Simulation summary

r2SCAN+rVV10//rev-vdW-DF2 predicts that the reaction SiH(CH3)3* → Si(CH3)3* + H* on Co(0001) (remark: the same calculation in rev-vdW-DF2 missed its lab check; the path may rise further; it probably has a faster way to split; only an estimate, as no saddle converged) has a forward activation barrier from the adsorbed reactant of 0.33 eV and a TS energy vs. gas-phase reactant of -0.12 eV.
r2SCAN+rVV10 predicts that acetic acid adsorbed on bare hexagonal La2O3(0001) (0.83 intact molecules per nm²) (remark: at best metastable, as a reacted form is lower in r2SCAN+rVV10) has a shortest bond length between an C atom of the adsorbate and an La atom of the surface of 3.01 angstrom, a shortest bond length between an O atom of the adsorbate and an La atom of the surface of 2.43 angstrom, a shortest bond length between an C atom of the adsorbate and an O atom of the surface of 1.42 angstrom, a maximum adsorption-induced C–O bond length change of 0.149 angstrom, a largest change in C-C bond length on adsorption of 0.023 angstrom and a maximum adsorption-induced C–H bond length change of 0.009 angstrom.
r2SCAN with HSE06 band edges gives the point defect Li_Zr in t-ZrO2 a zero-phonon line for electron capture in charge state +2 of 4.14 eV, a Franck–Condon shift for electron capture at charge +2 of 3.93 eV, a mean phonon energy Eph for capture of an electron by the +2 charge state of 38 meV, a lower-bound Huang-Rhys factor for capture of an electron by the defect with charge +2 of 103.5 and a classical nonradiative multiphonon (NMP) barrier for electron capture in charge state +2 of 0.00 eV.
HSE06+D3(BJ)//r2SCAN+rVV10 predicts that an isolated Ir adatom on the bare MgO(100) surface (no reaction with the surface) (remark: the same calculation in r2SCAN+rVV10 missed its lab check) has a binding energy relative to the free atom (positive = bound) of 2.06 eV.